Calculated properties

According to rev-vdW-DF2, an adlayer of CH3CH(CH3)O on Si-terminated TiSi(210) (axes b < c < a) (0.97 nm² cell) (remark: not checked against measurements) has an E_f/adsorbate (mean) at 1.0 per nm², gas references CH4, H2O and H2 of 0.70 eV, an E_f/adsorbate (mean) at 2.1 per nm², gas references CH4, H2O and H2 of 0.63 eV, an E_f/adsorbate (mean) at 3.1 per nm², gas references CH4, H2O and H2 of 0.66 eV, an E_f/adsorbate (mean) at 4.1 per nm², gas references CH4, H2O and H2 of 0.67 eV and an E_f/adsorbate (mean) at 5.1 per nm², gas references CH4, H2O and H2 of 0.99 eV. According to ωB97M-V//ωB97X-D3(BJ), the Rh(CO)2⁺ + Cl dissociation pathway of isolated RhCl(CO)2⁺ (remark: not checked against measurements; a ground state's spin is unsure) has an energy of dissociation at 0 K of 2.17 eV. At the DFT-r2SCAN level, one extra Cu atom in porous carbon-doped silicon oxide (SiCOH) with two methyl groups for each three Si (charge +1, Fermi level at mid-gap, mean over cells' lowest sites) (remark: not checked against measurements; the glass is a bond-switching model) shows an E_sol (ref. bulk Cu) of 2.32 eV and a solution energy relative to a free copper atom of -1.58 eV. According to DFT-HSE06, Al_i in ceria (CeO2) (with the pure elements as reservoirs) (remark: a lower state may be missing; not checked against measurements) has a defect formation energy at mid-gap of -3.60 eV, a favored charge state for the Fermi level at the gap center of 3 e, an energy of formation for net charge +3 with the electron chemical potential at the VBM of -9.04 eV and an energy of formation for net charge +2 with the electron chemical potential at the VBM of -6.10 eV. At the DFT-r2SCAN level, C on O's site next to interstitial H in monoclinic HfO2 [P21/c] (charge -1, at a 4-fold site of O, C1 symmetry, atom: the defect's H, with 1 C and 3 Hf as neighbours) shows a single-atom spring constant k_max along the stiffest direction with all other atoms clamped of 29.3 eV/Å², a second-largest eigenvalue of the single-atom Hessian (all other atoms frozen) of 4.42 eV/Å², a lowest eigenvalue of the single-atom Hessian (all other atoms frozen) of 1.08 eV/Å² and a harmonic ZPE(H) − ZPE(D) of 79 meV. At the rev-vdW-DF2 level, the reaction Mo((CH3)3CN)(NH)* → Mo((CH3)3CN)N* + H* on Mo/N-terminated β-Mo2N(001) (remark: this method puts whole depositions too far uphill; the program warned about an electronic state) shows a ΔE of reaction with adsorbates at infinite separation of 0.47 eV. According to DFT-r2SCAN, vacant O site near the boundary between non-crystalline SiO2 and non-crystalline InGaZnO4 (1.6 Å into the amorphous SiO2 from interface 1, total charge 0, reaction: the O vacancy + H2 → 2 H on its cations) (remark: one path at one site in one model; the bonds that change differ from those named; may include a change elsewhere in the stack; not checked against measurements) has an Ea (forward) of 1.68 eV, a reverse barrier of 2.08 eV and a reaction energy of -0.40 eV. At the RPBE + harmonic transition-state theory on rescaled r²SCAN geometries and vibrations level, interstitial H (H_i) diffusion in cubic Ag [Fm-3m] (no tunneling, under 1 bar of H2, as if the solution stayed dilute and no compound formed) (remark: the same calculation in r2SCAN missed its lab check on activation energies) shows a log10 P (permeability in atoms/m/s, T = 100 °C) of 5.4, a log10 P (permeability in atoms/m/s, T = 400 °C) of 11.7 and a log10 P (permeability in atoms/m/s, T = 800 °C) of 14.6. At the r²SCAN-D4//ωB97X-D3(BJ) level, the gas-phase dissociative electron attachment e⁻ + SnCl3(NEt2) → SnCl3⁻ + NEt2 (remark: not checked against measurements) shows a thermochemical threshold at 0 K of -1.76 eV. According to r²SCAN on HSE06 geometries, the V_N-F_O associate in sinoite (Si2N2O) (charge -1, spin 1/2, about C1 symmetry, nucleus: Si with 1 F at 1.68 Å, 2 N at 1.82 Å and 1 Si at 2.51 Å, with the most spin) (remark: the isotropic part lacks core polarization) has a ²⁹Si Fermi contact term of -269 MHz and a silicon-29 dipolar hyperfine coupling constant (A∥ − A_iso)/2 of -29.0 MHz. At the DFT-r2SCAN level, Cl_i in cubic Y2O3 shows a shortest Cl–Y separation, defect charge 0 of 2.53 Å. At the transition-state theory on optB88-vdW//r²SCAN+rVV10 level, (tert-butylimido)tris(dimethylamido)tantalum adsorbed on a full inhibitor layer of aniline (bound by aniline → C6H6N* + ½ H2; 1.9 per nm²) on bare Ru(0001) (1.57 nm² cell) (remark: not checked against measurements; with estimated vibrations) shows an activation energy for molecular desorption from the Arrhenius equation at 250 °C of 1.15 eV, a log10 k_des (k_des in s⁻¹) for desorption of the intact molecule at 150 °C of 6.0, a log10 k_des (k_des in s⁻¹) for desorption of the intact molecule at 250 °C of 8.7 and a log10 k_des (k_des in s⁻¹) for desorption of the intact molecule at 350 °C of 10.4. According to DFT-r2SCAN, In_Zr in tetragonal O2 Zr1 [P4_2/nmc] (remark: this charge state isn't settled) has a shortest In–O separation, defect charge +1 of 2.10 Å and an In off-site displacement, q = +1 of 0.05 Å. According to harmonic transition-state theory on rev-vdW-DF2, the decomposition of chemisorbed or physisorbed PH2 to surface-bound PH and H on Al/Rh-terminated RhAl(110) (remark: this method missed its lab check on barriers) has a log10 of the forward rate constant in s⁻¹ at 200 °C of 9.9, a log10 of the forward rate constant in s⁻¹ at 300 °C of 10.5, a log10 of the forward rate constant in s⁻¹ at 400 °C of 11.0 and a log10 of the reverse reaction rate per site in s⁻¹ at unit coverages and 300 °C of 9.9. According to r²SCAN ΔSCF on r²SCAN+rVV10 geometries, a C atom (in C14H17Ru; bonded to H, 2 C and Ru; one of 7 alike) of the adsorbed product of the step Ru(EtCp)2 → C14H17Ru* + H* (Ru(EtCp)2 dissociates at a C-H bond of an ethyl's CH3) on bare Ir(111) (coverage 0.98 per nm²) (remark: not checked against measurements; the product may have lower forms; a charge-transfer final state, so the main line may lie higher) has a ΔEB(C 1s) after adding the work function Φ of the adsorbate-free surface, relative to C bound to H, 2 C and Ru in gaseous (EtCp)2Ru (1.43, 1.43 and 2.18 Å from its non-H neighbors) of 0.49 eV and a final-state (screening) part of the C 1s shift (relative to C bonded to H, 2 C and Ru in gaseous Ru(EtCp)2, 1.43, 1.43 and 2.18 Å from its heavy neighbours, after adding the adsorbate-free surface's work function) of -1.49 eV. At the r²SCAN molecular dynamics level, a knocked-on nitrogen atom in hexagonal Al1 N1 [P6_3mc] (wurtzite structure, bonded to 4 Al, 192-atom cell at 0 K, kicked about 3° off [11-20], 38° from pointing at a bonded neighbour, on a line that passes 0.2 Å from the N atom 3.1 Å ahead, one trajectory after a recoil of 20.6 eV) shows an instantaneous KE of the primary recoil (t = 292.53 fs) of 0.05 eV.